## copper(II) telluride [P4₂/mnm]
MS-B86bl results
density of states within about 0.2 eV of the Fermi level: 0.791 states/eV per atom

## CrB-type YGe [Cmcm], -0.8% biaxial strain in the (001) plane
DFT (PBEsol) results
density of states within about 0.2 eV of the Fermi level: 0.503 states/eV per atom
mean Fermi velocity: 4.560 10⁵ m/s
energy relative to the unstrained cell: 1.658 meV/atom
mean in-plane stress, positive in tension: -1.516 GPa

## Cu₂Ni₃Ti [P4/mmm]
DFT (PBEsol) results
density of states within about 0.2 eV of the Fermi level: 0.519 states/eV per atom
Drude plasma energy (mean over directions): 3.144 eV
Drude plasma energy (in the basal plane): 3.443 eV
Drude plasma energy (along c): 2.436 eV
resistivity times mean free path, ρλ (mean over directions): 17.08 10⁻¹⁶ Ω m²
resistivity times mean free path, ρλ (in the basal plane): 14.45 10⁻¹⁶ Ω m²

## MoWN [P4/nmm]
r2SCAN+SOC results
density of states within about 0.2 eV of the Fermi level: 0.397 states/eV per atom

## B33 NiTi [Cmcm], -1.5% biaxial strain in the (001) plane, other dimensions held
r2SCAN meta-GGA results
density of states within about 0.2 eV of the Fermi level: 0.472 states/eV per atom
mean Fermi velocity: 2.691 10⁵ m/s
energy relative to the unstrained cell: 6.737 meV/atom
mean in-plane stress, positive in tension: -5.617 GPa

## CuNiZr [I4mm]
DFT (PBEsol) results
density of states within about 0.2 eV of the Fermi level: 0.460 states/eV per atom
mean Fermi velocity: 4.402 10⁵ m/s
shear modulus (Hill average): 54.06 GPa
Young's modulus (Hill average): 145.3 GPa
elastic constant C11: 191.7 GPa
elastic constant C12: 141.6 GPa

## GaAu₂Mn [Fm3̄m], under uniaxial strain of +1.2% in the [110] direction
BLYP results
density of states within about 0.2 eV of the Fermi level: 0.426 states/eV per atom
mean Fermi velocity: 7.643 10⁵ m/s
spin polarisation near the Fermi level: -19.27 %
largest spin moment on one atom: 3.981 μB

## Ti₃Zr₃SiAs₂ [P6̄2m]
DFT-LDA results
density of states within about 0.2 eV of the Fermi level: 0.437 states/eV per atom

## Ba4GeP [P4/mmm], +1.8% shear strain between [110] and [001]
r2SCAN meta-GGA results
density of states within about 0.2 eV of the Fermi level: 0.629 states/eV per atom
energy relative to the unstrained cell: 0.289 meV/atom
shear stress: 0.130 GPa

## InFe₂Mn [Fm3̄m]
LAK results
remark: not the ground state
density of states within about 0.2 eV of the Fermi level: 1.179 states/eV per atom
mean Fermi velocity: 2.558 10⁵ m/s
spin polarisation near the Fermi level: -74.22 %
largest spin moment on one atom: 3.671 μB

## Mg₃Sc₂La [P4/mmm]
DFT (PBEsol) results
density of states within about 0.2 eV of the Fermi level: 1.020 states/eV per atom
shear modulus (Hill average): 24.64 GPa
Young's modulus (Hill average): 62.43 GPa
elastic constant C11: 60.76 GPa
elastic constant C12: 32.96 GPa
elastic constant C13: 39.43 GPa

## GePb₅C₂ [Pmm2]
LAK results
remark: doubtful
density of states within about 0.2 eV of the Fermi level: 0.333 states/eV per atom

## AuCo₃Ca₂ [R3̄m]
HISS results
density of states within about 0.2 eV of the Fermi level: 0.277 states/eV per atom
spin polarisation near the Fermi level: 6.69 %
largest spin moment on one atom: 1.928 μB

## TaSrN₂ [R3̄m], lattice fixed to that of CaTaN₂
PBEsol+SOC results
density of states within about 0.2 eV of the Fermi level: 0.338 states/eV per atom
mean Fermi velocity: 5.831 10⁵ m/s

## Al₄PtRu₃ [Pmmm], lattice fixed to that of Ru₃NiAl₄
DFT (PBEsol) results
density of states within about 0.2 eV of the Fermi level: 0.526 states/eV per atom

## AlAgNiZr [P3̄m1]
DFT-LDA results
density of states within about 0.2 eV of the Fermi level: 0.497 states/eV per atom

## Pb₄Ge₃Si₃ [Imm2], lattice fixed to that of Sn₄Ge₃Si₃
DFT (PBEsol) results
density of states within about 0.2 eV of the Fermi level: 0.149 states/eV per atom

## InPd₅P [P4/mmm]
AM05 results
density of states within about 0.2 eV of the Fermi level: 0.147 states/eV per atom

## HgNiYGe₂ [I4̄m2], +2.25% (001) biaxial strain
WC results
density of states within about 0.2 eV of the Fermi level: 0.291 states/eV per atom
energy relative to the unstrained cell: 7.413 meV/atom
mean in-plane stress, positive in tension: 2.715 GPa

## MoBaAsO₆ [P312]
DFT (PBEsol) results
density of states within about 0.2 eV of the Fermi level: 0.236 states/eV per atom
spin polarisation near the Fermi level: 6.06 %
largest spin moment on one atom: 0.066 μB

## Ni₂Zr₂Si [Immm]
rev-vdW-DF2 results
density of states within about 0.2 eV of the Fermi level: 0.894 states/eV per atom

## V2CuAl [P4/mmm]
DFT-LDA results
density of states within about 0.2 eV of the Fermi level: 0.886 states/eV per atom
mean Fermi velocity: 3.097 10⁵ m/s

## Y3Zn2In [P4/mmm]
GAM results
density of states within about 0.2 eV of the Fermi level: 0.864 states/eV per atom

## GaLi₂Rh [P4/mmm]
AM05 results
density of states within about 0.2 eV of the Fermi level: 0.374 states/eV per atom
mean Fermi velocity: 5.695 10⁵ m/s